Re3Nd2Si5 in P4/mnc was studied in DFT-r2SCAN, where its states at Fermi level with spin-orbit coupling equals 0.36 per eV per atom.
Zn5Co2La in Immm was studied in DFT-r2SCAN, where its plasma frequency equals 3.73 eV, its rms Fermi velocity equals 4.31 ×10⁵ m/s, its resistivity times mean free path equals 16.3 ×10⁻¹⁶ Ω m², its lowest plasma frequency equals 2.94 eV, its highest plasma frequency equals 4.68 eV and its resistivity times mean free path along best axis equals 11.0 ×10⁻¹⁶ Ω m².